Calculated properties

Formula & Symmetry & System & Method & Remark & Result \\
\hline
aqueous cleavage of the Si-O bond of Si-OH at a corner of the cage Si4O6, whose other corners bear H (a cluster model of SiO2) by OH⁻ & - & microsolvated by 3 extra waters, 1 mol/L etchant, associative route & r²SCAN-D4/SMD//B3LYP-D4 & this method missed its lab check & Gibbs free energy of association of the separated reactants into the reactant complex at 25 °C -36.8 kJ mol⁻¹; Gibbs free energy of the first transition state (Si-O bond formation and 2 H transfers) relative to the separated reactants at 25 °C 22.6 kJ mol⁻¹; free energy of intermediate 1 (adduct) at 25 °C with respect to the separated reactants -26.4 kJ mol⁻¹; G$_{rel}$ of TS2 (Si–O forming, 2 × H transfer, 25 °C, zero at isolated reactants) 12.3 kJ mol⁻¹; ΔG of the second intermediate vs. separated reactants (adduct, 25 °C) -9.0 kJ mol⁻¹; Gibbs energy ΔG of the Si–O bond-breaking transition state TS3 at 25 °C referenced to infinitely separated reactants -6.1 kJ mol⁻¹ \\
gaseous BHBr2 & - & name: dibromoborane & binary-encounter-Bethe (BEB) theory on G0W0 levels//ωB97X-D3(BJ) & not checked against measurements & electron energy E$_{max}$ at peak ionization cross section 62 eV \\
amorphous SiO$_{2}$ bearing 4.1 OH groups per square nanometer & - & O atom (bonded to C and Hf; accepting an H bond from O; one of 4 alike) of intact adsorbed Hf(OiPr)4, surface concentration Γ = 0.34 nm⁻² & PBEsol ΔSCF on r²SCAN+rVV10 geometries & its lab check passed, but had no case like this; one small patch, and a learned potential made the glass; the surface is metastable, as it has a lower form; at best metastable, as a reacted form is lower & O 1s core-level binding energy (CLBE, from the surface's pre-adsorption vacuum level, aligned to one measured peak) 536.48 eV; ΔBE(O 1s) vs. the substrate peak -1.69 eV \\
ferroelectric orthorhombic hafnium dioxide & - & La$_\text{Hf}$ center, charge +1, spin 1, about C1 symmetry, nucleus: Hf with 7 O at 2.02 to 2.30 Å, 5.13 Å from the atom with the most spin, mean of 2 alike & HSE06 & a lower, rearranged state exists; the defect's images may have set the spin's place; the electron may be partly the host's own; the isotropic part lacks core polarization & ¹⁷⁷Hf isotropic hyperfine parameter a$_{iso}$ -12.6 MHz; ¹⁷⁷Hf anisotropic hyperfine parameter b (A∥ = a + 2b) -0.50 MHz \\
the aqueous oxidation of the Si-H bond of SiH(SiH3)2-H (a cluster model of silicon) by HO2⁻ & - & 2 further explicit waters, etchant at 1 mol/L, multistep oxidation & ωB97M-V/SMD//B3LYP-D4 & this method missed its lab check; probably too high, as this functional overestimates saddles with a long O-O bond & ΔE(TS2) relative to separated reactants, H-O formation with Si-H and O-O cleavage and H transfer 30.8 kJ mol⁻¹ \\
clean GaAs(110) surface & - & O atom (bonded to H and C) of intact adsorbed HCOOH, surface concentration Γ = 0.74 nm⁻² & r²SCAN ΔSCF on r²SCAN+rVV10 geometries & its lab check passed, but had no case like this; less sure, as electrons probably drifted into a level that the hole pulls down & O 1s core-level binding energy (CLBE, from the surface's pre-adsorption vacuum level, aligned to one measured peak) 539.12 eV \\
boron nitride & F$\bar{4}$3m & PKA on the B sublattice, coordination 4 N, 184-atom box, 0 K, recoil angle ≈3° to [$\bar{1}$$\bar{1}$$\bar{1}$] and 68° to a PKA-to-neighbor bond vector, impact parameter b = 0.2 Å for N 4.7 Å ahead & r²SCAN molecular dynamics & - & maximum excursion d$_{max}$ of the primary knock-on atom (PKA) following a recoil of 61.6 eV 3.94 angstrom \\
In-Y co-doped wurtzite AlN with 12.5% In and 12.5% Y on the cation sites & - & stress-free, single Al$_{36}$In$_{6}$Y$_{6}$N$_{48}$ special quasirandom structure, lowest-barrier path found without constraints for polarization reversal in 48 formula units & r²SCAN+rVV10 & not checked against measurements & polarization switching barrier 78.2 meV per formula unit \\
Ti(OH)$_{3}$-NHTi(OH)$_{3}$ + HCl reaction in water (Ti–N cleavage, cluster model of an oxidized Ti nitride surface) & - & extra explicit H2O: 3, etchant: 1 mol/L, preassociated, pathway: metal binds incoming ligand first & ωB97M-V/SMD//B3LYP-D4 & this method missed its lab check; includes the metal's uptake of water; the metal may hold too few waters; forms with a further bridge, which can be much lower, were left out & Gibbs free energy of association of the separated reactants into the reactant complex at 25 °C -67.3 kJ mol⁻¹; ΔG(INT) relative to isolated reactants (bond unbroken, new metal-bound group other than H₂O, T = 25 °C) -64.4 kJ mol⁻¹; product-complex free energy at 25 °C, referenced to the free reactants -117.8 kJ mol⁻¹ \\
amorphous In-Ga-Zn-O (In:Ga:Zn = 3:1:2) & - & O atom (bonded to 2 In, 1 Ga and 1 Zn; 3.78 Å from the defect) at interstitial H (charge -1; as H on metal; nearest metals Zn at 1.7 Å, In at 1.9 Å, In at 2.2 Å, In at 2.8 Å and In at 3.2 Å) & LAK on r²SCAN geometries & such values missed their lab check; a learned potential made the glass; usually not the lowest form at this charge & ¹⁷O C_Q 1.55 MHz \\
amorphous In-Ga oxide (In:Ga = 2:1) & - & In atom (with a share of the trapped electrons; neighbours O at 2.16, 2.17, 2.20 and 2.64 Å; nearest metal In at 2.83 Å; 4.54 Å from the defect) at interstitial H (charge -1; as a hydroxyl; nearest metals Ga at 2.5 Å, In at 2.6 Å, In at 2.7 Å, Ga at 2.8 Å and In at 3.5 Å) & LAK on r²SCAN geometries & such values missed their lab check, which had only other elements; a learned potential made the glass; it may ionize in a larger cell; metals trap two of the electrons, and in HSE06 such forms are almost never as stable as charge +1 & quadrupole coupling constant C_Q of ¹¹⁵In -389 MHz; η$_{Q}$ 0.17 \\
4H-SiC(11$\bar{2}$0):H surface & - & neutral O atom on C's site, A$_{cell}$ = 1.07 nm² & r²SCAN+rVV10 & its k-points omit Γ, so the gap may be too wide; the dopant has lost some of that site's bonds & highest occupied level of the slab (with O in the third atomic layer, relative to vacuum) -4.39 eV; lowest unoccupied level of the slab (with O in the third atomic layer, relative to vacuum) -1.93 eV \\